First-principles data

trigonal ordered Cd₀.₅Zn₀.₅Te [P3m1, no. 156] by r²SCAN => length of lattice vector a 4.460 angstrom, c-axis lattice parameter 7.393 angstrom, theoretical density 5.645 g/cc, average nearest-neighbor distance ⟨dNN⟩ 2.701 angstrom, minimum distance between any two atoms 2.652 angstrom
hexagonal indium(II) sulfide (InS) [P6₃/mmc, no. 194], 2D sheet, 3 monolayers by r2SCAN+D4 => valence band maximum below the vacuum level 6.24 eV
rhombohedral Co₄MgO₈ [R3m, no. 160], point defect Oᵢ×, calculated in a cell of 26 atoms by PBEsol => net spin magnetization integrated over the cell 12 Bohr magnetons, maximum spin magnetic moment on a single atom 2.523 Bohr magnetons
monoclinic PbGe₅ [C2/m, no. 12] by PBE => minimum distance between any two atoms 2.456 angstrom
tetragonal TlCsClBr [P4mm, no. 99], (110)-oriented surface, slab thickness = 13.7 Å by PBE => electron affinity 1.87 eV
hexagonal AgCo [P6₃/mmc, no. 194] by PET-OMat-S (machine-learned potential) => bulk elastic modulus 127 GPa
PtPdSi2 [Pmc21], Sn substituting for Si (next to 2 Pd, 4 Pt and 2 Si), under +2.4% of biaxial strain in the (010) plane (on the ordered crystal's own axes), 12.5% Sn by PBE => density of states N(E) averaged over approximately EF ± 0.4 eV 0.273 states/eV per atom
orthorhombic WNbS₂Se₂ [Pmm2, no. 25] by PBE+D3(BJ) => volume per atom 19.2 Å3/atom
rhombohedral SnCdS₂ [R3m, no. 160], 2D sheet, number of layers: 1 by revTPSS => theoretical energy gap 0.94 eV
Y4Al2SnPbSi4 [P-1] by PBEsol => formation energy from the elements -0.55 eV/atom
rhombohedral indium(II) telluride (InTe) [R3m, no. 160], 2D sheet, 3 monolayers by r2SCAN+D3(BJ) => cleavage energy 0.24 J/m²
tetragonal HfTiCN [I-4m2, no. 119], point defect V_C× (next to 2 Hf and 4 Ti), calculated in a cell of 32 atoms by r²SCAN => density of states N(E) averaged over approximately EF ± 0.4 eV 0.296 states/eV per atom